KS2Sb in R-3m, #166 was studied in r2SCAN, where its average volume per atom equals 26.1 Å3/atom. In experiments on MgPd (Pm-3m), a = 3.17 Å (B2). Within PBE, CsCl-type MgPd in Pm-3m is found to have a cell parameter a of 3.188 Å, a crystal density of 6.702 g/cm3 and an average nearest-neighbor distance of 2.761 Å.